Task: estimate the PBEsol result for a (11-20) slab of trigonal CoCuIn3 in #156 (8.8 Å thick layer).
Answer: workfunction 4.38 eV

Task: estimate the HISS result for a film with its surfaces parallel to the (001) planes of Hf2Pd2Au (thickness: approx. 10 Å, indexing: ordered cell, substitution: Ag for outermost Au).
Answer: workfunction 4.21 eV

Task: estimate the r2SCAN+rVV10 result for a (100) slab of monoclinic V5Mo in #12 (11.0 Å thick layer).
Answer: workfunction 3.99 eV

Q: What does HSE06 give for a (110) slab of monoclinic Cs2TaF2Br4 in #12 (6.1 Å thick layer)?
A: The workfunction is 3.57 eV.